DFT results

volume self-diffusion in iridium / GGA-PBEsol (remark: the same calculation in r2SCAN missed its lab check) / formation energy of the Ir vacancy 1.91 eV / formation energy of the Ir self-interstitial 9.79 eV